Calculated properties

formula  symmetry  method  Poisson's ratio (Hill average)  longitudinal speed of sound in a polycrystal [km/s]  transverse speed of sound in a polycrystal [km/s]  elastic Debye temperature [K]
V-Mn-Al compound VMnAl2  F-43m  DFT (PBEsol)  0.342  7.058  3.457  496.8